Simulation summary

crystal	symmetry	case	functional	remark	result
triclinic Au7Sb3	P-1, No. 2	neutral Au vacancy (site 1 of 4), cell size N_atoms = 30	DFT-HSE06	-	electronic density of states near the Fermi level (within about 0.4 eV) 0.326 states/eV per atom
monoclinic ordered Sn0.4Ge0.6	C2/c, No. 15	Bi replacing Sn (next to 4 Ge), 1 of 12 replaced	DFT-r2SCAN	-	electronic density of states near the Fermi level (within about 0.4 eV) 0.161 states/eV per atom
beta′-Mg9Si5	-	Pb replacing Si (site 3 of 3), 1 of 10 replaced	rMS-RPBEl	-	electronic density of states near the Fermi level (within about 0.4 eV) 0.120 states/eV per atom
tetragonal Mn2LaBSi2	P4/mmm, No. 123	-	r²SCAN+rVV10	-	electronic density of states near the Fermi level (within about 0.4 eV) 0.363 states/eV per atom; spin polarization P close to the Fermi level -17.03 %; largest on-site spin moment 2.799 μB
Y3AlN	Pm-3m	Co substituting for Al, 1 in 7	DFT-r2SCAN	-	electronic density of states near the Fermi level (within about 0.4 eV) 0.398 states/eV per atom; spin polarization P close to the Fermi level -3.18 %; total spin magnetic moment of the cell 1.581 μB; largest on-site spin moment 2.089 μB
tetragonal AlAu3Pd4	I4/mmm, No. 139	-	HSE12s	-	electronic density of states near the Fermi level (within about 0.4 eV) 0.185 states/eV per atom
tetragonal AlTi8	I4/mmm, No. 139	Ta replacing Ti (next to 2 Al and 10 Ti), 1 of 24 replaced	WC	-	electronic density of states near the Fermi level (within about 0.4 eV) 1.353 states/eV per atom
RhNi2Zn3	P4/mmm	-	DFT-PBEsol	-	electronic density of states near the Fermi level (within about 0.4 eV) 0.415 states/eV per atom
Mg7Al	I4/mmm	neutral Mg interstitial, 40-atom cell	DFT-r2SCAN	-	electronic density of states near the Fermi level (within about 0.4 eV) 0.388 states/eV per atom
orthorhombic InY3S	Cmcm, No. 63	Se replacing S, 1 of 6 replaced	MS1	-	electronic density of states near the Fermi level (within about 0.4 eV) 0.730 states/eV per atom
orthorhombic W2CaB6	Immm, No. 71	neutral N interstitial, cell size N_atoms = 27	HISS	-	electronic density of states near the Fermi level (within about 0.4 eV) 0.209 states/eV per atom
HfPtNiZn	I-4m2	Sc substituting for Hf, 1 in 8	r²SCAN+SOC	-	electronic density of states near the Fermi level (within about 0.4 eV) 0.383 states/eV per atom
triclinic Co2La2BC3	P1, No. 1	-	DFT-r2SCAN	doubtful: the average over energy may be far from the value at the Fermi level itself, and can even change the other way	electronic density of states near the Fermi level (within about 0.4 eV) 0.482 states/eV per atom
rhombohedral AlV2ScO6	R3, No. 146	-	DFT-r2SCAN	doubtful: the run may have ended in a false, metastable or unconverged electronic or spin state	electronic density of states near the Fermi level (within about 0.4 eV) 0.386 states/eV per atom; largest on-site spin moment 1.676 μB
NiB	Cmcm	Ge substituting for Ni, 1 in 12	DFT-HSE06	-	electronic density of states near the Fermi level (within about 0.4 eV) 0.275 states/eV per atom
trigonal ordered Hf0.8Zr0.2Se1.2Te0.8	P3m1, No. 156	Sb replacing Te (site 2 of 4), 1 of 12 replaced	HSE06+D3(BJ)	-	electronic density of states near the Fermi level (within about 0.4 eV) 0.118 states/eV per atom
tetragonal SnZn4Au3Ca2	P-4m2, No. 115	neutral B interstitial, cell size N_atoms = 30	DFT-HSE06	-	electronic density of states near the Fermi level (within about 0.4 eV) 0.331 states/eV per atom
hexagonal CuNi4La	P-6m2, No. 187	-	DFT-r2SCAN	-	electronic density of states near the Fermi level (within about 0.4 eV) 0.767 states/eV per atom; spin polarization P close to the Fermi level -43.02 %; largest on-site spin moment 0.335 μB
tetragonal PtFe2Ta	I-4m2, No. 119	-	DFT-r2SCAN	-	electronic density of states near the Fermi level (within about 0.4 eV) 0.613 states/eV per atom; spin polarization P close to the Fermi level -50.74 %; largest on-site spin moment 2.583 μB
C15 Mo2Zr	Fd-3m, No. 227	-	DFT-r2SCAN	-	electronic density of states near the Fermi level (within about 0.4 eV) 0.573 states/eV per atom
ScIn2Hf4N7	C2/m	Al substituting for In, 1 in 4	DFT-r2SCAN	-	electronic density of states near the Fermi level (within about 0.4 eV) 0.158 states/eV per atom
Ti3V2CN4	I4mm	neutral V vacancy (next to 6 N), 50-atom cell	DFT-PBEsol	-	electronic density of states near the Fermi level (within about 0.4 eV) 0.462 states/eV per atom
La2ScZrAs4	P2/m	-	DFT-PBEsol	-	electronic density of states near the Fermi level (within about 0.4 eV) 0.296 states/eV per atom
monoclinic Mo3V3B4	C2, No. 5	Cr replacing vanadium (6-fold site), 1 of 9 replaced	DFT-PBEsol	-	electronic density of states near the Fermi level (within about 0.4 eV) 0.491 states/eV per atom